Simulation summary

- gas-phase conversion of WOF₄ to WO(CH₃S)F₃ via protonolysis by CH₃SH with release of HF: ωB97M-V//ωB97X-D3(BJ) (remark: this method missed its lab check on activation energies; the saddle lies below the separated products) activation enthalpy at 298 K relative to the separated reactants on the singlet surface 39.6 kJ/mol
- gas-phase protolysis Rh(C2H4)2Cp + CH3C(O)OH → Rh(CH3C(O)O)(C2H4)2 + CpH: PW6B95-D3(BJ)//ωB97X-D3(BJ) (remark: the same calculation in ωB97M-V missed its lab check on activation energies; part of the path wasn't followed, so the barrier may be higher) activation enthalpy at 298 K relative to the separated reactants on the singlet surface 109.0 kJ/mol